DFT results

AgCuHfSe$_3$ (space group Cmcm), in the unit cell of InCuHfSe$_3$ | HSE06 | computed minimum direct band gap: 0.795 eV
LuNi4Au (space group F-43m) | PBEsol+DMFT | largest local d moment surviving at long times in the paramagnet: 0.186 Bohr magnetons | maximum short-time (τ = 0) d-shell moment: 1.016 Bohr magnetons | quasiparticle mass enhancement factor m*/m$_b$: 1.765
Zr2Nb2CN3 (space group Cmmm) | SCAN | D(E) averaged from about 0.2 eV below to about 0.2 eV above E$_F$: 0.330 states/eV per atom
A15 Ta3Au (space group Pm-3n), +0.5% uniaxial strain along [001] | MACE-MPA-0 (machine-learned potential) | lowest Γ-point phonon frequency excluding acoustic modes (imaginary reported as negative): 52.57 cm⁻¹